Simulation summary

[LDA] parallel-stacked bilayer MoSi2N4 (AbBcBbA BcCaCcB), at +2% biaxial strain, sites lettered from the bottom, anions in capitals (remark: not checked against measurements): valence band edge E_v relative to the vacuum above the top surface = -5.182 eV, CBM vs. vacuum (top surface) = -4.070 eV
[r²SCAN on r²SCAN+rVV10 geometries] bare Ti(0001), surface Ti atom (bonded to H and 9 Ti; 0.1 Å below the adsorbate-free surface's top heavy atom) beside reacted EtOH (split into C2H5O (on Ti) and H (on Ti)), coverage 0.84 per nm² (remark: other products may be lower): ground-state Bader charge of Ti = 0.11 e, Bader atomic charge q(Ti) in the core-hole final state, hole charge counted = -0.53 e
[transition-state theory on RPBE with r²SCAN+rVV10's prefactor] one adsorbed Fe atom on an Ru(0001) substrate (remark: the same calculation in r2SCAN+rVV10 missed its lab check on barriers): site-to-site jump frequency per path along the easiest direction at 25 °C = 1.7e+08 s⁻¹, site-to-site jump frequency per path along the easiest direction at 100 °C = 1.2e+09 s⁻¹, site-to-site jump frequency per path along the easiest direction at 250 °C = 1.1e+10 s⁻¹, site-to-site jump frequency per path along the easiest direction at 400 °C = 3.8e+10 s⁻¹
[PBEsol] Si diffusion along the coherent interface of W(001) with TiN(001), matched at 1:1 surface cells, rotated by 0°, TiN strained by 5.9% and 5.9% (remark: the same calculation in r2SCAN missed its lab check; an idealized interface): ΔE_sub of Si relative to the most stable Si state there = 0.00 eV, relative energy of the substitutional Si–vacancy pair on W sites, referenced to the most stable Si state there = 3.18 eV
[rev-vdW-DF2//r²SCAN+rVV10] bare rutile SnO2(110), reaction Sn(OiPr)* + iPrOH(g) → Sn(OiPr)2* + H* (on O) at a top Sn atom (originally bonded to 5 O), 1.29 nm² cell (remark: not checked against measurements; a state may be metastable; sensitive to the slab's thickness): ligand uptake energy (negative = exothermic) = -0.28 eV
[G0W0@ωB97X-D3(BJ)//ωB97X-D3(BJ)] gaseous Hdmae, name: 2-dimethylaminoethanol: ionisation energy of occupied level 13, counted from the highest, degenerate levels grouped = 19.5 eV
[PBEsol] Sb4 cluster on Pt(111), unreacted with the surface (remark: the same calculation in r2SCAN+rVV10 missed its lab check; a larger cell may hold a lower, longer shape): E_upright/heaped − E_flat = 2.81 eV
[r²SCAN ΔSCF on r²SCAN+rVV10 geometries] α-cristobalite SiO2(101) with 4.9 Q³ silanols/nm², C atom (in C8H17CoN2; bonded to H, N and 2 C; one of 2 alike) of the adsorbed product of the step O-H* + Co(iPr-amd)2 → O-Co(iPr-amd)* + HiPr-amd (iPr-amd = N,N'-diisopropylacetamidinato), coverage 0.61 per nm² (remark: its lab check passed, but had no case like this; the product may have lower forms): BE(C 1s) relative to E_vac of the surface prior to adsorption (single-line experimental calibration) = 291.04 eV